Simulation summary

At the r2SCAN+rVV10 shifted to the HSE06 gap level, monoclinic C₁₂H₁₆CaK₂N₁₂O₁₆ (C2/m) shows a photon energy at which the direct absorption coefficient reaches 1 μm⁻¹ of 6.36 eV, a calculated energy difference ΔE (absorption onset minus band gap) of 0.17 eV, a photon energy at which the direct absorption coefficient reaches 10 μm⁻¹ of 6.45 eV, a 589 nm absorption coefficient due to k-conserving transitions of 0.00 per μm and an ideal PCE at 0.5 μm absorber thickness (direct transitions only) of 0.0 %.
According to r2SCAN shifted to the HSE06 gap, monoclinic SrB₂O₆H₄ (C2/c) has a photon energy at which the direct absorption coefficient reaches 1 μm⁻¹ of 7.59 eV, a calculated energy difference ΔE (absorption onset minus band gap) of 0.36 eV, a photon energy at which the direct absorption coefficient reaches 10 μm⁻¹ of 8.29 eV, a 589 nm absorption coefficient due to k-conserving transitions of 0.00 per μm and an ideal PCE at 0.5 μm absorber thickness (direct transitions only) of 0.0 %.